Calculated properties

ZrNi3B (Pm-3m) | GAM | incompressibility: 189 GPa
beryllium cadmium telluride Be<sub>4</sub>CdTe<sub>5</sub> (#119) | GGA-PBEsol | incompressibility: 56 GPa
barium copper boride BaCu<sub>2</sub>B<sub>2</sub> (#139) | GGA-PBEsol | incompressibility: 77 GPa
Li-Lu-Zn-Ag compound Li<sub>3</sub>Lu<sub>3</sub>ZnAg<sub>2</sub> (#174) | GGA-PBEsol | incompressibility: 54 GPa
Ti-Mo-Cu compound Ti<sub>3</sub>Mo<sub>2</sub>Cu (#123) | GGA-PBEsol | incompressibility: 164 GPa
Al<sub>4</sub>P<sub>2</sub>AsSb (#121) | GGA-PBEsol | incompressibility: 73 GPa
Rb2PbZnF6 (Fm-3m) | PET-MAD-S 1.6+D3(BJ) (machine-learned potential) | incompressibility: 61 GPa
strontium silver selenide SrAg<sub>2</sub>Se<sub>2</sub> (#164) | r²SCAN | incompressibility: 53 GPa
MgCdZn2Se4 (P-42m) | SevenNet-0 (machine-learned potential) | incompressibility: 51 GPa
Mg<sub>2</sub>BiSbO<sub>6</sub> (#148) | HISS | incompressibility: 167 GPa
lanthanum nickel nitride La<sub>2</sub>NiN<sub>2</sub> (#139) | GGA-PBEsol | incompressibility: 122 GPa
Nb<sub>3</sub>CON (#44) | GGA-PBEsol | incompressibility: 282 GPa
strontium calcium manganese phosphide SrCaMn<sub>4</sub>P<sub>4</sub> (#65) | MACE-MPA-0 (machine-learned potential) (remark: doubtful: it relaxed to a cell whose proportions differ from the given one's by over 8%) | incompressibility: 82 GPa
Cu-Ga-Al compound Cu<sub>2</sub>GaAl<sub>2</sub> (#164) | GGA-PBEsol | incompressibility: 109 GPa
ruthenium nickel silicide RuNiSi<sub>2</sub> (#8) | MACE-MPA-0 (machine-learned potential) | incompressibility: 195 GPa
AlInO<sub>2</sub>Cl<sub>2</sub> (#25) | SevenNet-l3i5+D3(BJ) (machine-learned potential) | incompressibility: 34 GPa